{"compound": "tetragonal BaPb3O4", "space_group": "I4mm", "system": "+1.5% uniaxial strain along [100], other dimensions held", "method": "MN15", "calculated band gap [eV]": 4.21}